DFT results

## ordered GaTe0.25Se0.25S0.5, 2D sheet
DFT (LDA) results
remark: doubtful
ionization energy: 5.8 eV

## NiBaO3 (11-20) in P63mc, 8.4 Å slab
DFT-HSE06 results
ionization energy: 6.5 eV

## CdZn<sub>4</sub>S<sub>2</sub>Te<sub>3</sub>(010) in Cm, d<sub>slab</sub> = 8.3 Å
HISS results
ionization energy: 6.4 eV

## Cd<sub>2</sub>Zn<sub>3</sub>S<sub>5</sub>(010) in Cm, d<sub>slab</sub> = 7.8 Å
DFT-PBEsol results
ionization energy: 6.0 eV

## SrAuBi(11-20) in P6<sub>3</sub>mc, d<sub>slab</sub> = 4.8 Å
HSEsol+SOC results
ionization energy: 3.8 eV

## InGa<sub>2</sub>As<sub>2</sub>Sb(010) in Cm, d<sub>slab</sub> = 4.2 Å
DFT-r2SCAN results
ionization energy: 5.3 eV

## Cd<sub>2</sub>HgO<sub>3</sub>(11-20) in R-3m, d<sub>slab</sub> = 6.8 Å
r²SCAN+rVV10 results
ionization energy: 5.3 eV

## Sr<sub>2</sub>Sc<sub>2</sub>O<sub>5</sub>(010) in C2/m, d<sub>slab</sub> = 8.2 Å
HISS results
ionization energy: 5.8 eV

## SiSn(100) in C2, H-capped slab of thickness 3.8 Å
optB88-vdW results
ionization energy: 5.9 eV

## Cd<sub>4</sub>HgTe<sub>5</sub>(100) in I-4m2, d<sub>slab</sub> = 9.2 Å
r²SCAN+D3(BJ)-ATM results
ionization energy: 5.4 eV

## In<sub>2</sub>Ga<sub>3</sub>N<sub>3</sub>As<sub>2</sub>(010) in Cm, d<sub>slab</sub> = 7.2 Å
r²SCAN+D3(BJ)-ATM results
ionization energy: 5.3 eV

## EuHfS<sub>3</sub>(001) in Pnma, d<sub>slab</sub> = 12.9 Å
DFT-PBEsol results
ionization energy: 4.2 eV

## SnZrBr<sub>6</sub>(11-20) in R-3, d<sub>slab</sub> = 13.6 Å
HISS results
remark: doubtful: the cells may differ in a second way, such as a distortion that only some of them made, so their differences needn't come from the stated change
ionization energy: 7.8 eV

## Sc<sub>3</sub>GaN<sub>4</sub>(010) in C2/m, d<sub>slab</sub> = 6.2 Å
r²SCAN+rVV10+SOC results
ionization energy: 4.1 eV

## SrInAlTe<sub>4</sub>(100) in P4/nbm, d<sub>slab</sub> = 12.4 Å
DFT-PBEsol results
ionization energy: 5.5 eV

## MgCdSSe(110) in P4/mmm, d<sub>slab</sub> = 10.9 Å
r²SCAN+SOC results
ionization energy: 5.2 eV